Computed values

| Formula | Symmetry | Theory | Worst-axis ρ0λ [×10⁻¹⁶ Ω m²] |
|---|---|---|---|
| PdZn3 | #139 | r²SCAN | 9.67 |